| Crystal | Space group | observed | Theory | Remark | Result |
|---|---|---|---|---|---|
| tetragonal Na$_{2}$LiPSe$_{4}$ | I$\bar{4}$ | - | r2SCAN + SOC | - | spin-orbit splitting energy Δ$_{0}$ of the valence band 0.22 eV; spin splitting of the valence band 0.00 meV; VB spin-splitting coefficient α 0.06 eV Å; CB spin splitting 0.00 meV |
| triclinic NbS$_{2}$ICl | P$\bar{1}$ | - | r2SCAN+rVV10 shifted to the HSE06 gap | - | long-wavelength index of refraction 2.51; ε$_{inf}$ 6.30; real part of the complex refractive index at 589 nm 2.69; birefringence in the long-wavelength limit 0.232; birefringence at 589 nm 0.325; photon energy hν at the 1 per micron onset of direct absorption 2.62 eV |
| monoclinic Ba$_{2}$Ta$_{6}$O$_{15}$(TeO$_{3}$)$_{2}$ | C2/m | - | r²SCAN | - | electron effective mass m$_{e}$* along the b direction 0.55 m_e; conduction-band effective mass at 5° from the a axis 1.4 m_e; effective electron mass at 5° to the ab-plane normal 3.0 m_e |
| trigonal Ba$_{6}$N$_{3}$ClF$_{2}$ | P$\bar{3}$m1 | - | r2SCAN+rVV10 | - | valence-band hole effective mass within the ab plane 3.2 m_e; c-axis hole effective mass 46 m_e |
| tetragonal Rb$_{2}$PaI$_{5}$Cl | I4mm | - | r2SCAN+rVV10 | - | cell volume per atom 43.4 Å^3/atom |
| tetragonal Pr$_{2}$Ni$_{2}$Cd | P4/mbm | - | r²SCAN | - | mean Bader charge on praseodymium atoms 1.30 e; mean Bader charge on nickel atoms -0.98 e; mean Bader charge on cadmium atoms -0.63 e |
| monoclinic HfZrNiP | P2$_{1}$/m | - | r²SCAN | - | average imaginary part of the interband relative permittivity (800–2500 nm) 33 |
| KAgSe | P63/mmc | - | r2SCAN+rVV10 | - | closest Ag–Se contact distance 2.61 Å; closest K–Ag contact distance 3.44 Å |
| tetragonal ordered W$_{0.5}$Mo$_{0.5}$Si$_{2}$ | P4/mmm | - | r²SCAN | - | 450 nm reflectance 52 %; 550 nm reflectance 46 %; 633 nm reflectance 44 %; 650 nm reflectance 44 % |
| SmB3O6 | C2/c | - | r²SCAN | 4f levels left out | computed dE_g^dir/d ln V -5.88 eV; bulk modulus B 129 GPa |
| tetragonal TiAgZn$_{4}$ | P4/mmm | - | r²SCAN | - | cell volume per atom 14.9 Å^3/atom |
| monoclinic BiTaO$_{4}$ (bismuth tantalate) | Cm | - | r²SCAN | - | band-gap shift per unit pressure -39.0 meV/GPa; computed volume deformation potential of the band gap a$_{V}$ 3.75 eV; bulk modulus B 96.1 GPa |
| Rb3K2IO6 | C2/m | - | r²SCAN | - | per-atom electron population of the occupied Rb(4p) states 5.9; occupied Rb 4p band center relative to the valence band maximum -10.34 eV; per-atom electron population of the occupied K(3p) states 6.0; occupied K 3p band center relative to the valence band maximum -12.11 eV; per-atom electron population of the occupied I(5p) states 1.5; occupied I 5p band center relative to the valence band maximum -5.30 eV |
| orthorhombic Sc$_{2}$MgIn$_{5}$ | Pbam | - | r²SCAN | - | shear modulus μ 40.8 GPa; Young's modulus E 101 GPa; ν 0.24; D$_{calc}$ 6.45 g/cm^3; bulk modulus B 66.2 GPa; A$_{U}$ 0.03 |
| monoclinic Ba$_{2}$GeTe$_{5}$ | Cm | - | HSE | - | computed band gap 0.65 eV |
| hexagonal U$_{2}$Co$_{3}$Si | P6$_{3}$/mmc | - | r²SCAN | - | shear modulus μ 84.6 GPa; Young's modulus E 220 GPa; ν 0.30; D$_{calc}$ 13.4 g/cm^3; bulk modulus B 183 GPa; A$_{U}$ 0.40 |
| monoclinic Co$_{6}$OF$_{11}$ | Cm | - | r2SCAN+U | - | n-type DOS effective mass 13 m_e; effective density of states for electrons at T = 300 K 1.2e+21 cm^-3; CB1–CB2 separation within the CBM spin channel 0.19 eV; E$_{CBM}$(opposite spin) − E$_{CBM}$ 2.08 eV; hole effective mass m$_{p}$* 31 m_e; m*$_{DOS}$,h 14 m_e |
| ZnSeO3 | Pbca | ZnSeO3 (α): density 3.94 g/cm³ | r²SCAN | - | shear modulus μ 26.8 GPa; Young's modulus E 69.4 GPa; ν 0.30; D$_{calc}$ 4.73 g/cm^3; bulk modulus B 45.6 GPa; A$_{U}$ 2.3 |
| rhombohedral CaGa$_{3}$(BO$_{3}$)$_{4}$ | R32 | - | r²SCAN | - | incompressibility 174 GPa |
| trigonal NaRaRhF$_{6}$ | P312 | - | HSE | - | computed E$_{g}$ (direct) 4.68 eV; computed band gap including spin-orbit coupling 4.51 eV; computed direct band gap with SOC 4.54 eV |
| hexagonal Zr$_{3}$Cu$_{4}$Sn$_{2}$ | P$\bar{6}$2m | - | r²SCAN | - | ρλ figure of merit along the worst transport axis 53.1 ×10⁻¹⁶ Ω m² |
| tetragonal Na$_{6}$CuCl$_{8}$ | I4/mmm | - | r²SCAN | - | n-type DOS effective mass 6.7 m_e; effective density of states for electrons at T = 300 K 4.3e+20 cm^-3; CB1–CB2 separation within the CBM spin channel 3.96 eV; hole effective mass m$_{p}$* 4.6 m_e; m*$_{DOS}$,h 4.7 m_e; N$_{v}$ at 300 K 2.6e+20 cm^-3 |
| Ba4Sb2N | I4/mmm | - | r2SCAN+rVV10 | - | per-atom electron population of the occupied Ba(5p) states 6.0; E$_{F}$-referenced center of mass of the occupied Ba 5p partial DOS -13.00 eV; per-atom electron population of the occupied Sb(5s) states 1.8; E$_{F}$-referenced center of mass of the occupied Sb 5s partial DOS -7.55 eV; per-atom electron population of the occupied Sb(5p) states 4.8; E$_{F}$-referenced center of mass of the occupied Sb 5p partial DOS -0.69 eV |
| tetragonal GdZnAsO | P4/nmm | - | r²SCAN | - | mean-field estimate of the ordering temperature 11 K; Curie–Weiss temperature -27 K; magnon bandwidth W 0.84 meV; maximum magnon velocity 0.18 km s⁻¹ |
| VP2S6 | P1 | - | r2SCAN+rVV10 | - | ratio of bulk to shear moduli (K/G) 1.48; longitudinal wave velocity 4.28 km s⁻¹; sound velocity v$_{T}$ (shear mode) 2.55 km s⁻¹; mean sound velocity v$_{m}$ 2.82 km s⁻¹; θ$_{Debye}$ 304 K; minimum lattice contribution to the thermal conductivity 0.68 W/m·K |
| tetragonal ordered NiGa$_{0.5}$Al$_{0.5}$ | P4/mmm | - | r²SCAN | - | interband contribution to ε$_{2}$ at 0.5 eV 9.2; interband contribution to ε$_{2}$ at 0.75 eV 3.4; interband contribution to ε$_{2}$ at 1 eV 2.0; interband contribution to ε$_{2}$ at 1.25 eV 3.7; interband contribution to ε$_{2}$ at 1.5 eV 4.3; interband contribution to ε$_{2}$ at 2 eV 7.0 |
| rhombohedral Na$_{2}$LiUCl$_{6}$ | R3 | - | HSE | - | computed E$_{g}$ (direct) 3.41 eV |
| Li2ScO2F | Pmmn | - | r²SCAN | - | per-atom electron population of the occupied Sc(3d) states 1.3; occupied Sc 3d band center relative to the valence band maximum -2.19 eV; per-atom electron population of the occupied O(2p) states 5.1; occupied O 2p band center relative to the valence band maximum -1.59 eV; per-atom electron population of the occupied F(2p) states 5.8; occupied F 2p band center relative to the valence band maximum -3.51 eV |
| monoclinic Y$_{2}$AlCrO$_{6}$ | P2$_{1}$/c | - | r2SCAN+U | - | elastic constant C$_{44}$ 143 GPa; elastic constant C$_{55}$ 117 GPa; elastic constant C$_{66}$ 112 GPa; elastic constant C$_{15}$ -5.7 GPa; elastic constant C$_{25}$ -10.6 GPa; elastic constant C$_{35}$ 16.7 GPa |
| tetragonal La$_{2}$NiZn$_{3}$Ga$_{4}$ | P$\bar{4}$m2 | - | r²SCAN | - | closest Ni–Ga contact distance 2.47 Å; closest Zn–Ga contact distance 2.47 Å; closest La–Zn contact distance 3.28 Å |
| monoclinic Sn$_{2}$SF$_{2}$ | C2/m | - | r2SCAN+rVV10 | - | elastic constant C$_{46}$ 1.6 GPa |
| tetragonal Y$_{2}$Sc$_{2}$Ge$_{2}$C | I4/mmm | - | r²SCAN | - | formation energy from the elements -1.01 eV per atom |